Task: estimate the DD-PBE0 result for interstitial O in amorphous InGaZnO4 of low density (5.53 g/cm³) (at a site where it rests at charge 0 as a peroxide ion, with O bonded to Ga at 1.87 Å, Zn at 1.95 Å, and O bonded to Zn at 1.96 Å, Zn at 2.19 Å) (remark: a learned potential made the glass; not checked against measurements, and a related check on crystals missed; a single hole may be bound too weakly; one site in one model; includes a lasting rearrangement of the glass).
Answer: effective correlation energy U 0.31 eV

Task: estimate the HSE result for interstitial C near the interface of SiO2 on 4H-SiC(1-100) (5.7 Å into the amorphous SiO2 from interface 1, bonded to 1 O + 1 Si at charge +2, bonded to 1 O + 2 Si at charge -2) (remark: one site in one model; includes a wider rearrangement of the stack; the defect moves or rebonds away from this site; this method missed its lab check).
Answer: effective U for charge state -1 0.95 eV